compound & symmetry & case & theory & remark & electron affinity χ [eV] & experiment \\
\hline
ZnS & - & slab cut parallel to the (10-10) plane, approximately 10 Å thick & r²SCAN & - & 3.3 & - \\
fluorite-type SrF2 & - & (111)-oriented surface, 10.2-Å-thick slab & GGA-PBE & - & 1.4 & - \\
AlN & Fm-3m & (110) surface, 5.7 Å film & SCAN & - & 3.7 & AlN (phase not stated): electron affinity = 1.9 eV (clean surface, approximate) \\
ScNbCo2Sb2 & R3m & (11-20) surface, 4.2 Å film & GGA-PBE & - & 3.8 & - \\
Cd2HgSTe2 & Imm2 & (010)-oriented surface, 8.9-Å-thick slab & HSE06@PBE & - & 4.3 & - \\
ordered Hg0.5Zn0.5O & P3m1 & (11-20)-oriented surface, 10.0-Å-thick slab & PBE+D3 & - & 5.1 & - \\
ordered PbSe0.5Te0.5 & R-3m & (11-20)-oriented surface, 4.4-Å-thick slab & GGA-PBE & - & 3.4 & - \\
monoclinic ZnWO4 & - & (001)-oriented surface, 10.0-Å-thick slab & GGA-PBE & - & 4.5 & - \\
theta-Al2O3 & - & (100)-oriented surface, 11.6-Å-thick slab & GGA-PBE & - & 2.7 & Al2O3 (amorphous): electron affinity = 3 eV \\
diamond-cubic Ge & Fd-3m & (111)-oriented surface, 6.7 Å layer with hydrogen surface passivation & GGA-PBE & - & 4.1 & - \\
chalcopyrite CuInSe2 & I-42d & (110)-oriented surface, 8.2-Å-thick slab & GGA-PBEsol & - & 4.4 & CuInSe2 (chalcopyrite, I-42d): electron affinity = 4.58 eV (300 K) \\
ScAlN2 & P3m1 & (11-20) surface, 10.0 Å film & GGA-PBEsol & - & 2.1 & - \\
ordered AlAs0.5Sb0.5 & R3m & (11-20)-oriented surface, 4.2-Å-thick slab & GGA-PBEsol & - & 3.8 & - \\
1T-HfSe2 & P-3m1 & sheet, 1 layer & HSE06@PBE & - & 4.6 & - \\
β-TaNO & - & (001)-oriented surface, 7.7-Å-thick slab & TPSS & - & 4.8 & - \\
InSbSeTe2 & R3m & atomically thin sheet, 2 ML & r²SCAN & doubtful & 4.2 & - \\